With r2SCAN meta-GGA, we obtain for Mg3Ag2Au2 in C2/m a bare conduction-electron plasma energy Ep of 7.92 eV, a smallest principal Drude plasma energy ħω_p of 7.63 eV, a lowest bulk plasmon energy of 7.84 eV, a plasmonic quality factor −ε1/ε2 at 633 nm of 1.2, a solar energy absorption of an opaque layer of 17 % and a T_vis of a 10 nm film of 28 %. Calculations on GdCoC in P42/mmc with r2SCAN meta-GGA yield a bare conduction-electron plasma energy Ep of 1.92 eV, a smallest principal Drude plasma energy ħω_p of 1.86 eV, a lowest bulk plasmon energy of 15.51 eV, a solar energy absorption of an opaque layer of 52 %, a T_vis of a 10 nm film of 28 % and a width of the energy range where the principal components of Re ε differ in sign of 0.00 eV.